Computed values

Task: estimate the DFT-PBEsol result for LaCo in P63/mmc ((0001)-plane biaxial strain: +0.5%).
Answer: orbital moment m_orb of the most strongly magnetic element 0.028 μ_B, strain-induced change in total energy 0.311 meV per atom and mean biaxial stress (tension positive) 0.639 GPa

Task: estimate the DFT-HSE06 result for MnPd8 in I4/mmm ((110)-plane biaxial strain: -1.5%).
Answer: calculated band gap 0.0 eV

Q: What does rVV10 give for C4H7N3Se2 in P21/c?
A: The bulk elastic modulus is 11 GPa.

Task: estimate the DFT-r2SCAN result for Co10Au2In3Bi in Pmmm.
Answer: magnetic moment 1.1 μB/atom

Q: What does DFT-HSE06 give for Ga3AuO6 in P-1 (keeping the Sc3AuO6 lattice)?
A: The calculated band gap is 2.9 eV.

Q: What does DFT-r2SCAN give for ZnGaSnBi3 in Imm2 (keeping the ZnGaSnSb3 lattice)?
A: The Debye temperature from elastic constants is 167.2 K.

Q: What does r2SCAN0 give for Ba3CaAg4Se2Te2F4 in I4mm?
A: The calculated smallest valence-to-conduction band gap at the same k-point is 2.880 eV.

Q: What does MACE-MPA-0 (machine-learned potential) give for Cd4ZnO5 in I4?
A: The elastic constant C44 is 46.89 GPa, the Poisson's ratio ν_H in the Hill approximation is 0.342, the isotropic aggregate V_P is 4.827 km s⁻¹, the transverse acoustic velocity v_T in polycrystalline form is 2.368 km s⁻¹ and the Debye temperature from elastic constants is 337.3 K.

Q: What does r2SCAN0 give for ZnPo in P63mc ((0001)-plane biaxial strain: +3%) (remark: doubtful)?
A: The calculated band gap is 1.1 eV.

Task: estimate the MACE-MPA-0 (machine-learned potential) result for a sheet of AlSe (+1% biaxial strain in its plane).
Answer: lowest q = 0 optical phonon frequency ν_opt (minus sign if imaginary) 59.82 cm^-1

Q: What does DFT-PBEsol give for Ba2ScBiO2Te3 in Cm?
A: The volume per atom is 28 A^3/atom.

Q: What does CAM-B3LYP give for CaMgPb2P4 in I-42m (remark: doubtful: it includes the strain energy of another functional's geometry)?
A: The energy relative to the I-4 ordering is 25.98 meV per atom.

Task: estimate the PBE+U result for FeMoO3F2 in Cmcm.
Answer: lattice parameter along the a axis 3.657 angstrom, b 10.37 angstrom and lattice constant c 9.934 angstrom

Q: What does HSEsol give for Ge2TeS3 in C2 (uniaxial strain ∥ [010]: -1%)?
A: The calculated band gap is 2.5 eV.

Task: estimate the DFT-r2SCAN result for Ta5Mn in Cmmm ((001)-plane biaxial strain: -1.5%).
Answer: density of states within about 0.2 eV of the Fermi energy 0.940 states/eV per atom, strain-induced change in total energy 7.098 meV per atom and mean biaxial stress (tension positive) -4.672 GPa

Task: estimate the MACE-MPA-0 (machine-learned potential) result for MnAu5Sb in P4/mmm.
Answer: VRH shear modulus G 16.87 GPa, E_VRH 47.52 GPa, elastic constant C11 101.8 GPa, elastic constant C12 72.69 GPa, elastic constant C13 80.30 GPa and elastic constant C33 113.8 GPa